Computed values

We ran LDA on Na2TaBiO6 [#225] (remark: doubtful: it includes the strain energy of another functional's geometry) and found that its ΔH_f is -2.1 eV per atom. When Rh2SbAsSe2 [#4] is calculated with r2SCAN, the ΔH_f is -0.6 eV per atom. We ran r2SCAN on ScGaAl2N4 [#65] and found that its ΔH_f is -1.2 eV per atom. When BaRu2Sb2 [#139] is calculated with r2SCAN, the ΔH_f is -0.5 eV per atom. When Pd8Te [I4/mmm] is calculated with optB88-vdW (remark: doubtful: it includes the strain energy of another functional's geometry), the ΔH_f is -0.1 eV per atom. When Cd3HgSTe3 [#6] is calculated with optB86b-vdW (remark: doubtful: it includes the strain energy of another functional's geometry), the ΔH_f is -0.3 eV per atom. We ran PET-OMAD-S (machine-learned potential) on Zr4Mo [#87] and found that its ΔH_f is 0.0 eV per atom. We ran r2SCAN on Mn2Ge2STe3 [#160] (remark: not the ground state) and found that its ΔH_f is -0.3 eV per atom. We ran PET-OMAD-S (machine-learned potential) on Ba3SnS4 [#25] and found that its ΔH_f is -1.7 eV per atom. When NiAu3 [#139] is calculated with HSE06 (remark: doubtful: it includes the strain energy of another functional's geometry), the ΔH_f is 0.1 eV per atom. We ran PET-OMAD-S (machine-learned potential) on ScMg2Sb [#123] and found that its ΔH_f is -0.4 eV per atom. We ran vdW-DF3-opt1 on Pd2Cd5Cu [#65] and found that its ΔH_f is -0.2 eV per atom.